First-principles data

Sn2Mg2Sr (space group No. 139); DFT (PBEsol); ρλ figure of merit for basal-plane transport: 27.88 10⁻¹⁶ Ω m²; ρ × λ parallel to the c axis: 25.64 10⁻¹⁶ Ω m²; Poisson's ratio (Voigt–Reuss–Hill average): 0.332; longitudinal wave speed cL in a polycrystal: 3.722 km/s; speed of sound (shear waves, polycrystal): 1.865 km/s; Debye temperature ΘD from the average sound velocity: 206.2 K
PtLaAs (space group No. 109); WC; computed energy band gap: 0.00 eV
Ag5Pb (space group R32); HSE06 hybrid DFT; cell volume per atom: 19.3 Å³ per atom
TlNbO4 (space group Pnc2), on the lattice of InNbO4; r2SCAN meta-GGA; avg. NN distance rNN: 1.927 Å; mean distance between the thallium site and the 6 closest atoms: 2.215 Å
Ni8Sn (space group I4/mmm), +1.5% biaxial strain in the (001) plane; HSE06 hybrid DFT (remark: doubtful: it relaxed to a cell whose proportions differ from the given one's by over 8%); computed energy band gap: 0.00 eV
IrLa2 (space group No. 164); SOGGA; ρλ figure of merit for basal-plane transport: 21.09 10⁻¹⁶ Ω m²; ρ × λ parallel to the c axis: 20.98 10⁻¹⁶ Ω m²
Al6Mg2CaC6 (space group No. 162); DFT (PBEsol); static dielectric constant: 22.9
Zn3CuTe4 (space group No. 215), +1% (110) biaxial strain; DFT (PBEsol); computed energy band gap: 0.00 eV